First-principles data

| compound | symmetry | theory | remark | result |
|---|---|---|---|---|
| Ba₈Sr₂₃TiO₃₂ | Pmmm, No. 47 | PBE0 | the magnetic order is undecided | total magnetic moment per atom 0.03 μB per atom |
| BaAl₂Te₂Se₂ | Cccm, No. 66 | r2SCAN+rVV10 | - | volume 32.2 Å3/atom |